formula & case & theory & remark & result \\
\hline
a-HfO$_{2}$ (6.7 OH/nm²) & reaction Hf(NMe2)4 → HfC8H24N4(H)* (in which the surface's O-H bond parts, with what it took from the surface in brackets; Hf(NMe2)4 = tetrakis(dimethylamido)hafnium) at a full inhibitor layer of FC6H4NH2 (bound by FC6H4NH2 + OH* → C6H5NF* + H2O; 3.3 per nm²), less one molecule per cell,, 1.19 nm² cell, gas at 10 Pa & transition-state theory on optB88-vdW//r2SCAN+rVV10 & not checked against measurements; from a constrained structure, not a true saddle; one patch of a glass that a learned potential made; the product can fall back, so it assumes a further step that takes 1 s; with estimated vibrations & log10 of the net rate per site in s⁻¹ at 150 °C, ignoring competing reactions -2.8; log10 of the net rate per site in s⁻¹ at 250 °C, ignoring competing reactions -5.7; log10 of the net rate per site in s⁻¹ at 350 °C, ignoring competing reactions -8.1 \\
clean Ru(0001) & reaction Ta(NtBu)(NMe2)3 → Ta(NtBu)(NMe2)2* + NMe2* (Ta(NtBu)(NMe2)3 = (tert-butylimido)tris(dimethylamido)tantalum) at a full inhibitor layer of butanethiol (bound by BuSH → C4H9S* + ½ H2; 5.7 per nm²), less one molecule per cell,, 1.57 nm² cell, gas at 10 Pa & transition-state theory on rev-vdW-DF2//r2SCAN+rVV10 & not checked against measurements; a structure isn't fully relaxed; from a constrained structure, not a true saddle; the final products' energy is unknown; with estimated vibrations & log10 of the net rate per site in s⁻¹ at 150 °C, ignoring competing reactions -66.6; log10 of the net rate per site in s⁻¹ at 250 °C, ignoring competing reactions -55.2; log10 of the net rate per site in s⁻¹ at 350 °C, ignoring competing reactions -47.4 \\
a-SiO$_{2}$ (4.1 OH/nm²) & reaction O-[C3H9Si]* + TiI4 → O-TiI3* + [C3H9Si]I at a full inhibitor layer of (dimethylamino)trimethylsilane (bound by SiMe3(NMe2) + H* → SiC3H9* + C2H7N; 2.8 per nm²), 1.45 nm² cell, gas at 10 Pa & transition-state theory on HSE06-D3(BJ)//r2SCAN+rVV10 & not checked against measurements; one patch of a glass that a learned potential made; the slab has a lower form; with estimated vibrations & log10 of the net rate per site in s⁻¹ at 250 °C, ignoring competing reactions -18.0; log10 of the net rate per site in s⁻¹ at 400 °C, ignoring competing reactions -14.5; log10 of the net rate per site in s⁻¹ at 550 °C, ignoring competing reactions -12.2 \\
bare Cu(111) & reaction C4H3S* + H2O → thiophene + OH* at a full inhibitor layer of thiophene (bound by thiophene → C4H3S* + ½ H2; 4.7 per nm²), 1.48 nm² cell, gas at 10 Pa & transition-state theory on rev-vdW-DF2//r2SCAN+rVV10 & r2SCAN+rVV10 missed its lab check on layers' densities and losses; a higher saddle may lie on the way; includes a rearrangement of the surface; other bonds change too; the loss may only thin the layer; the reference surface relaxed to a lower form; the surface rearranged as it relaxed & log10 of the net rate per site in s⁻¹ at 150 °C, ignoring competing reactions -7.1; log10 of the net rate per site in s⁻¹ at 250 °C, ignoring competing reactions -5.6; log10 of the net rate per site in s⁻¹ at 350 °C, ignoring competing reactions -4.6; log10 of the net rate per site in s⁻¹ at 450 °C, ignoring competing reactions -3.8 \\
clean W(110) & reaction Hf(MeCp)2Me2 → Hf(MeCp)Me2* + MeCp* (Hf(MeCp)2Me2 = dimethylbis(methylcyclopentadienyl)hafnium) at a full inhibitor layer of butanethiol (bound by BuSH → C4H9S* + ½ H2; 6.1 per nm²), 1.48 nm² cell, gas at 10 Pa & transition-state theory on r2SCAN+rVV10 & not checked against measurements; a structure isn't fully relaxed; a surface atom is drawn up, over an unknown barrier; from a constrained structure, not a true saddle; its electronic state is in doubt; the final products' energy is unknown; the inhibitors move aside, over an unknown barrier; the top may be a constrained point on the way into the layer; with estimated vibrations & log10 of the net rate per site in s⁻¹ at 150 °C, ignoring competing reactions -114.4; log10 of the net rate per site in s⁻¹ at 250 °C, ignoring competing reactions -93.2; log10 of the net rate per site in s⁻¹ at 350 °C, ignoring competing reactions -78.7 \\
bare TiN(100) & reaction C2H3O2* + H2 → AcOH + H* at a full inhibitor layer of acetic acid (bound by AcOH → C2H3O2* + ½ H2; 5.6 per nm²), 1.78 nm² cell, gas at 10 Pa & transition-state theory on optB88-vdW//r2SCAN+rVV10 & r2SCAN+rVV10 missed its lab check on layers' densities and losses; a lower path may exist; the saddle may be that of another motion; the top comes before the co-reactant splits & log10 of the net rate per site in s⁻¹ at 150 °C, ignoring competing reactions -27.7; log10 of the net rate per site in s⁻¹ at 250 °C, ignoring competing reactions -21.0; log10 of the net rate per site in s⁻¹ at 350 °C, ignoring competing reactions -16.4; log10 of the net rate per site in s⁻¹ at 450 °C, ignoring competing reactions -13.2 \\
clean Pt(111) & reaction MoO2Cl2 → MoO2Cl* + Cl* at a full inhibitor layer of acetic acid (bound by AcOH → C2H3O2* + ½ H2; 7.2 per nm²), 1.67 nm² cell, gas at 10 Pa & transition-state theory on optB88-vdW//r2SCAN+rVV10 & not checked against measurements; an inhibitor lifts off the surface, over an unknown barrier; from a constrained structure, not a true saddle; includes a rearrangement of the surface; the inhibitors move aside, over an unknown barrier; the product can fall back, so it assumes a further step that takes 1 s; the top may be a constrained point on the way into the layer; with estimated vibrations & log10 of the net rate per site in s⁻¹ at 250 °C, ignoring competing reactions -7.9; log10 of the net rate per site in s⁻¹ at 400 °C, ignoring competing reactions -8.8; log10 of the net rate per site in s⁻¹ at 550 °C, ignoring competing reactions -9.6 \\
amorphous MoO3 with 4.1 OH per nm² (a model of molybdenum's native oxide), carrying the product of Ru(dmbd)(CO)3 → Ru(dmbd)(CO)2* + CO & reaction Ru(dmbd)(CO)2* + H2 → RuH(CO)2(dmbd·H)*, 1.46 nm² cell, gas at 10 Pa & transition-state theory on HSE06-D3(BJ)//r2SCAN+rVV10 & not checked against measurements; from a constrained structure, not a true saddle; its electronic state is in doubt; one patch of a glass that a learned potential made; the precursor's own reaction is doubtful; the product can fall back, so it assumes a further step that takes 1 s; with estimated vibrations & log10 of the net rate per site in s⁻¹ at 150 °C, ignoring competing reactions -10.0; log10 of the net rate per site in s⁻¹ at 250 °C, ignoring competing reactions -10.1; log10 of the net rate per site in s⁻¹ at 350 °C, ignoring competing reactions -10.2; log10 of the net rate per site in s⁻¹ at 450 °C, ignoring competing reactions -10.3 \\